Calculated properties

r²SCAN run on alpha-aluminium oxide, (Ca_Al + C_O) complex, in its lowest form at each charge (remark: not checked against measurements) finished: relaxation volume (charge state -1, electron reservoir at the VBM) = 17.7 Å^3, Ω_rel for q = -1 with EF at the conduction-band minimum = 9.8 Å^3
DD-r2SCAN run on m-hafnium dioxide, (Ta_Hf + Mg_Hf) complex, in its lowest form at each charge (remark: the pair may not be bound; not checked against measurements) finished: relaxation volume (charge state -3, electron reservoir at the VBM) = 7.1 Å^3, Ω_rel for q = -3 with EF at the conduction-band minimum = 3.3 Å^3
HSE run on low quartz (silicon dioxide), (Ge_Si + C_Si) complex, in its lowest form at each charge (remark: not checked against measurements) finished: relaxation volume ΔV_rel of the 0 charge state = -33.5 Å^3, formation energy sensitivity to equibiaxial tensile strain in the (001) plane for the defect with charge 0, ∂E_form/∂ε = 117 meV/%, strain sensitivity of the defect formation energy under [100] uniaxial tensile stress, signed minimum over orientations (q = 0) = 21 meV/%, dE_f/dε for uniaxial stress ∥ [100] (ε > 0 in tension, q = 0, max. over orientations) = 80 meV/%
HSE run on wurtzite zinc(II) oxide, Os_Zn center, in its lowest form at each charge (remark: the spin is unsure; not checked against measurements) finished: relaxation volume (charge state +1, electron reservoir at the VBM) = 9.0 Å^3, Ω_rel for q = +1 with EF at the conduction-band minimum = 11.6 Å^3, slope of defect formation energy vs. (001) biaxial tensile strain, charge state +1, Fermi level at VBM = -179 meV/%, lowest slope of formation energy vs. tensile strain among defect orientations, uniaxial stress along [100], charge +1, Fermi level at the valence band maximum = -93 meV/%, formation energy change per unit tensile strain under [100] uniaxial stress, highest value over orientations, q = +1, EF at the valence band maximum = -29 meV/%
DD-r2SCAN run on HfZrO4 (HZO) in Pc, monoclinic, (Ta_Hf + Al_Hf) complex, an ordered alloy, in its lowest form at each charge (remark: not checked against measurements) finished: relaxation volume (charge state -1, electron reservoir at the VBM) = -3.5 Å^3, Ω_rel for q = -1 with EF at the conduction-band minimum = -5.6 Å^3
HSE run on 4H-silicon carbide in P63mc, hexagonal, (S_C + B_C) complex, in its lowest form at each charge (remark: not checked against measurements) finished: relaxation volume ΔV_rel of the 0 charge state = 14.9 Å^3, formation energy sensitivity to equibiaxial tensile strain in the (001) plane for the defect with charge 0, ∂E_form/∂ε = -408 meV/%, strain sensitivity of the defect formation energy under [100] uniaxial tensile stress, signed minimum over orientations (q = 0) = -166 meV/%, dE_f/dε for uniaxial stress ∥ [100] (ε > 0 in tension, q = 0, max. over orientations) = -151 meV/%
r²SCAN run on zinc-blende boron nitride, (Si_B + S_N) complex, in its lowest form at each charge (remark: the pair may not be bound; not checked against measurements) finished: relaxation volume (charge state +2, electron reservoir at the VBM) = 17.1 Å^3, Ω_rel for q = +2 with EF at the conduction-band minimum = 18.1 Å^3, slope of defect formation energy vs. (001) biaxial tensile strain, charge state +2, Fermi level at VBM = -656 meV/%, lowest slope of formation energy vs. tensile strain among defect orientations, uniaxial stress along [110], charge +2, Fermi level at the valence band maximum = -344 meV/%, formation energy change per unit tensile strain under [110] uniaxial stress, highest value over orientations, q = +2, EF at the valence band maximum = -315 meV/%
HSE run on ZB indium(III) phosphide, (V_P + Si_In) complex, in its lowest form at each charge (remark: the pair may not be bound) finished: relaxation volume (charge state +2, electron reservoir at the VBM) = -2.1 Å^3, Ω_rel for q = +2 with EF at the conduction-band minimum = 26.3 Å^3, slope of defect formation energy vs. (001) biaxial tensile strain, charge state +2, Fermi level at VBM = 8 meV/%, lowest slope of formation energy vs. tensile strain among defect orientations, uniaxial stress along [110], charge +2, Fermi level at the valence band maximum = -10 meV/%, formation energy change per unit tensile strain under [110] uniaxial stress, highest value over orientations, q = +2, EF at the valence band maximum = 19 meV/%
HSEsol run on sinoite (disilicon dinitride oxide), (O_N + Al_Si) complex, in its lowest form at each charge (remark: not checked against measurements) finished: relaxation volume (charge state +1, electron reservoir at the VBM) = 0.9 Å^3, Ω_rel for q = +1 with EF at the conduction-band minimum = 10.3 Å^3
DD-r2SCAN run on ZB gallium(III) arsenide, Au_Ga center, in its lowest form at each charge finished: relaxation volume (charge state -2, electron reservoir at the VBM) = 6.2 Å^3, Ω_rel for q = -2 with EF at the conduction-band minimum = -30.3 Å^3, slope of defect formation energy vs. (001) biaxial tensile strain, charge state -2, Fermi level at VBM = -33 meV/%, strain sensitivity of the charged-state formation energy at the VBM, q = -2, uniaxial tensile stress along [110], signed per unit tensile strain = -16 meV/%
HSEsol run on rhombohedral perovskite lanthanum aluminum oxide, (H_i + Sr_La) complex, in its lowest form at each charge (remark: rough, as the host's stress is far from linear; depends on the cell's size; not checked against measurements) finished: relaxation volume ΔV_rel of the 0 charge state = 2.8 Å^3, formation energy sensitivity to equibiaxial tensile strain in the (001) plane for the defect with charge 0, ∂E_form/∂ε = 107 meV/%, strain sensitivity of the defect formation energy under [100] uniaxial tensile stress, signed minimum over orientations (q = 0) = 11 meV/%, dE_f/dε for uniaxial stress ∥ [100] (ε > 0 in tension, q = 0, max. over orientations) = 34 meV/%
DD-r2SCAN run on α-gallium(III) nitride, (P_N + As_N) complex, in its lowest form at each charge (remark: not checked against measurements) finished: relaxation volume ΔV_rel of the 0 charge state = 31.3 Å^3, formation energy sensitivity to equibiaxial tensile strain in the (001) plane for the defect with charge 0, ∂E_form/∂ε = -589 meV/%, strain sensitivity of the defect formation energy under [100] uniaxial tensile stress, signed minimum over orientations (q = 0) = -202 meV/%, dE_f/dε for uniaxial stress ∥ [100] (ε > 0 in tension, q = 0, max. over orientations) = -191 meV/%
r²SCAN run on orthorhombic TiSi (titanium monosilicide) in Pnma, orthorhombic, (V_Ti + C_i) complex, in a hole beside the vacant site finished: point-defect relaxation volume from a 192-site supercell calculation = 2.9 Å^3, minimum interatomic distance between the defect atom and Si = 1.89 Å, C defect to vacant-site-center distance = 2.90 Å, net atomic charge of the C defect atom from Bader analysis = -2.41 e
DD-r2SCAN run on wurtzite aluminum nitride, (V_N + Hf_Al) complex, in its lowest form at each charge (remark: not checked against measurements) finished: relaxation volume ΔV_rel of the 0 charge state = 5.9 Å^3, formation energy sensitivity to equibiaxial tensile strain in the (001) plane for the defect with charge 0, ∂E_form/∂ε = -156 meV/%, strain sensitivity of the defect formation energy under [100] uniaxial tensile stress, signed minimum over orientations (q = 0) = -97 meV/%, dE_f/dε for uniaxial stress ∥ [100] (ε > 0 in tension, q = 0, max. over orientations) = -35 meV/%
HSE run on beta-gallia, (Zn_Ga + Fe_Ga) complex, in its lowest form at each charge (remark: not checked against measurements) finished: relaxation volume ΔV_rel of the 0 charge state = 1.5 Å^3